First-principles data

| Crystal | Symmetry | System | Functional | Result |
|---|---|---|---|---|
| monoclinic PdAu<sub>2</sub>Sn<sub>2</sub>Sb<sub>2</sub>(110) | C2/m, no. 12 | 11.8 Å film | r2SCAN meta-GGA | electronic DOS in a window of about ±0.2 eV centered on the Fermi energy 0.351 states/eV per atom |
| trigonal AuAgCuIn(11-20) | P3m1, no. 156 | 7.5 Å film | HSE06 hybrid DFT | WF 4.27 eV |